Computed values

formula	symmetry	functional	remark	hole effective mass (harmonic mean over directions) [m_e]
Ca2SiF8	No. 12	SCAN+rVV10	doubtful	3.422